Computed values

* cubic carbon (Fd-3m): DFT-r2SCAN lattice constant a 3.560 Å, density 3.536 g/cm³, mean distance to the nearest neighbour 1.542 Å, mean distance from C to its 4 nearest neighbours 1.542 Å [lab value: a = 3.567 Å (diamond, 298 K, recovered after high-pressure laser heating, powder XRD), density 3.5 g/cm³ (diamond (bort))]